Computed values

1. rutile TiO2 (space group P42/mnm), Mn on Ti's site, charge +1, spin 2, about C1 symmetry, nucleus: Ti with 6 O at 1.81 to 2.19 Å, 3.82 Å from the atom with the most spin, mean of 2 alike: PBEsol on HSE06 geometries (remark: hardly checked against measurements for such a metal; a lower, rearranged state exists) isotropic part of the ⁴⁷Ti hyperfine tensor 0.37 MHz, dipolar hyperfine constant T for ⁴⁷Ti (A∥ = a_iso + 2T) 0.03 MHz
2. orthorhombic Pca2_1 Hf0.5Zr0.5O2:Mg (3.12% of cation sites) with compensating vacancies on 1.56% and additional uncompensated vacancies on 1.56% of the O sites, stress-free, one quasi-random Zr16Hf15MgO62 cell, uniform polarization reversal with oxygen crossing the cation planes, through Pbcm: r2SCAN meta-GGA (remark: the same calculation in r2SCAN+rVV10 missed its lab check; real films switch at far lower fields) intrinsic coercive field from max. dE/dP along the path, forward switching 16.6 MV/cm, intrinsic coercive field from max. dE/dP along the path, backward switching 16.0 MV/cm
3. 6-atom Re cluster on the bare AlN(10-10) surface, unreacted with the surface: rev-vdW-DF2 (remark: the same calculation in r2SCAN+rVV10 missed its lab check; a larger cell may hold a lower, longer shape; the flat form isn't level) heaped or upright form energy, taken relative to the flat-lying form 0.79 eV
4. the reaction MoH2Cp2* → MoH2(cyclo[CCHCHCHCH])(Cp)* + H* on Mo(111): r2SCAN+rVV10//rev-vdW-DF2 (remark: this method puts whole depositions too far uphill; an adsorbate's ring lies on the surface, and has nearly left its metal) surface reaction energy ΔE, each adsorbate in its own cell -0.39 eV
5. fluorinated (111)-oriented slab of bixbyite Y2O3 with 3.1 × 10¹⁴ fluorine atoms per cm², reaction Y(OCH3)2* + F* + CH3OH(g) → Y(OCH3)3* + HF(g) at a top Y atom (originally bonded to 3 O and 3 F), 1.94 nm² cell: ωB97M-V//r2SCAN+rVV10 (remark: not checked against measurements) reaction energy of the ligand's uptake 0.53 eV
6. As substituting for Ga near the interface of HfO2 on GaAs(110), 4.9 Å into the GaAs from interface 2, the lower (110) face of GaAs against HfO2, at a site bonded to 4 As: HSE06 hybrid DFT (remark: one site in one model) total spin magnetic moment (q = +1) 1 μ_B, d(As–As), shortest bond of the As atom, q = +1 2.506 Å, IAO charge of the As atom, charge state +1 0.22 e, Hirshfeld spin on the main spin-bearing atom, As, q = +1 0.25 μ_B
7. tetragonal perovskite PTO, Sc incorporated on the Pb sublattice (Sc_Pb): r2SCAN meta-GGA number of unpaired electrons (q = +1) 0.0, number of unpaired electrons (q = 0) 1
8. Ir(111) with no preadsorbed species, band of the Al-Cl stretch of Cl bonded to Al and Ir (one mode per cell) at the reacting site after the step AlCl3 → AlCl2* + Cl*, 1.0 nm² cell: r2SCAN+rVV10 (remark: the product may have lower forms) average length of the stretching bonds 2.230 Å, axial component of the bond's Cartesian interatomic force constant 6.9 eV/Å², participation of the named motion in the band 79 %
9. near-interface Si vacancy in Al2O3/Si(001), 8.6 Å into the Si from interface 2, the lower (001) face of Si against Al2O3, at a site bonded to 4 Si: r2SCAN meta-GGA (remark: one site in one model; a nearby site is lower; a lower state of another sort isn't counted; not converged with the cell's size; the same calculation in HSE06 missed its lab check) U_eff = E(q+1) + E(q−1) − 2E(q) at q = -2 -0.04 eV, U_eff = E(q+1) + E(q−1) − 2E(q) at q = -3 0.49 eV
10. cubic SrTiO3 (Pm-3m) with Zr on 12.5% of the Ti sites (2.1×10²¹ cm⁻³), periodic array of neutral dopants, at the undoped r2SCAN lattice, no spin-orbit coupling: LAK on r2SCAN geometries (remark: not checked against measurements; forms that distort the whole host were lower) doped-to-undoped conduction band velocity ratio at the filling level for one electron per dopant, corrected for supercell band folding 1, spectral weight of the unfolded conduction band at the level corresponding to one electron per dopant 95 %, Zr character of the conduction band at the Fermi level corresponding to one electron per dopant 4.6 %, replaced-atom character of the undoped conduction band at the energy corresponding to a filling of one electron per dopant 12 %
11. alpha-quartz germania (space group P3121, No. 152), P incorporated on the Ge sublattice (P_Ge), charge +1, C2 symmetry, local vibrational mode: the 7th highest of 9, mostly of atoms other than the defect's P, in a phonon gap: r2SCAN meta-GGA (remark: its lab check passed, but had no case like this) harmonic frequency 411 cm-1
12. amorphous mixed oxide of indium, gallium and zinc in the atomic proportions 3:1:1, Ga atom (bonded to 4 O; 3.29 Å from the defect) at an O vacancy (charge +2; the missing O was bonded to 2 In and 1 Ga; nearest metals Ga at 1.7 Å, In at 2.1 Å, In at 2.3 Å, In at 3.2 Å and Ga at 3.3 Å): HSE06 on r2SCAN geometries (remark: such values missed their lab check; a learned potential made the glass) ⁷¹Ga QCC (C_Q) -26.0 MHz